Calculated properties

TM predicts that Al3Ta4 (P6/mmm) has a mean atomic volume of 16.4 Å^3/atom.